Calculated properties

| Formula | Functional | Remark | Binding energy (positive if they attract) (between neutral defects) [eV] |
|---|---|---|---|
| free-standing 2H-WSe2 monolayer containing O_Se next to V_Se in the opposite Se sublayer | HSE06 hybrid DFT | not checked against measurements | 0.18 |
| O on S's site beside a vacancy of S in the same plane in free-standing monolayer 2H-MoS2 | rev-vdW-DF2 | not checked against measurements | 0.03 |